Calculated properties

With r2SCAN, of the electrons alone, we obtain for TaPtTl (F-43m) a refractive index of 4.560 and a birefringence of 0.000.
Calculations on Cu3TaTe4 (copper tantalum telluride) (P-43m, cubic) with r2SCAN, of the electrons alone yield a refractive index of 2.905 and a birefringence of 0.000.
Calculations on Al2ClF25Sr10 (Fd-3m, cubic) with r2SCAN, of the electrons alone, at long wavelengths yield a refractive index of 1.502 and a birefringence of 0.000.
Calculations on LiScTe2 (I41/amd, tetragonal) with r2SCAN, of the electrons alone, at long wavelengths yield a refractive index of 3.166 and a birefringence of 0.091.
Calculations on La2MgO4 (P42/ncm, tetragonal) with r2SCAN, of the electrons alone, at long wavelengths yield a refractive index of 2.108 and a birefringence of 0.084.
Calculations on PdP2 (palladium diphosphide) (C2/c, monoclinic) with r2SCAN, of the electrons alone, at long wavelengths yield a refractive index of 4.300 and a birefringence of 0.291.
Calculations on hexagonal lithium zinc antimonide with r2SCAN, of the electrons alone, at long wavelengths yield a refractive index of 3.800 and a birefringence of 0.159.
Calculations on C3Ge2Si (Cmc21, orthorhombic) with r2SCAN, of the electrons alone yield a refractive index of 2.697 and a birefringence of 0.051.
With r2SCAN, of the electrons alone, at long wavelengths, we obtain for Ba(SCN)2 (barium thiocyanate) (C2/m, monoclinic) a refractive index of 1.761 and a birefringence of 0.469.
Calculations on NaTlBa2Te4 (I-42m) with r2SCAN, of the electrons alone yield a refractive index of 2.857 and a birefringence of 0.013.
Calculations on La2O2(CN2) (lanthanum oxycyanamide) (P-3m1, trigonal) with r2SCAN, of the electrons alone, at long wavelengths yield a refractive index of 1.990 and a birefringence of 0.282.
Calculations on Al3O6Sc (P1, triclinic) with PBEsol, of the electrons alone yield a refractive index of 1.686 and a birefringence of 0.072.